{"formula": "O6Sn2TiZr", "sg": "P4mm", "xc": "GGA-PBE", "electron effective mass m* [m_0]": 1.07}
{"formula": "B1 silver chloride", "case": "(001) plane strained biaxially by +1%, remaining dimensions unchanged", "xc": "GFN1-xTB (tight binding)", "electron effective mass m* [m_0]": 0.77, "experimental value": "unstrained AgCl (Fm-3m): electron mass 0.41 m_e (polaron)"}